1. Mg2SnGeN4 (Pmn2_1, no. 31): TASK calculated TASK lowest direct band gap minus fundamental band gap 0.00 eV
2. Zr3GaO (Cmcm, no. 63): r2SCAN, from the optical spectrum conduction-electron plasma energy 3.39 eV
3. ZnSc2O4 (311) (Fd-3m, no. 227): r2SCAN+rVV10 surface energy per unit area 1.65 J m⁻²
4. ordered HgTe0.8S0.2 (R3m, no. 160): r2SCAN+rVV10 calculated E_gap 0.00 eV
5. NbMoC (Fdd2, no. 43): r2SCAN+rVV10 ΔE_f -0.38 eV per atom
6. Y2SiP (Cmcm): Meep, on r2SCAN+rVV10 wire-grid polarisation extinction ratio for 193 nm light 21.2 dB, wire-grid transmission for the passed polarisation at 193 nm 29 %
7. antiperovskite Y3SnC: r2SCAN+rVV10 shear modulus G 69 GPa, Young's modulus 165 GPa
8. ordered Hf0.75Ti0.25O2 (I-42m, no. 121): r2SCAN+rVV10 volumetric mass density 9.11 g cm⁻³, energy relative to competing phases 29 meV per atom, cohesive energy (E_coh) 7.69 eV per atom